Simulation summary

Compound; Symmetry; Case; Method; Result
hexagonal MoReS₄; P6̄m2, hexagonal; at a pressure of 2 GPa; PBE; "electronic DOS in a window of about ±0.2 eV centered on the Fermi energy 0.556 states/eV per atom; maximum spin magnetic moment on a single atom 0.000 μB"
beta-Y2Si2O7; C2/m; +1.6% uniaxial strain along [001]; PBE; "longest O–X distance (X = first-shell neighbor) 1.652 Å; average transverse strain -0.522 %"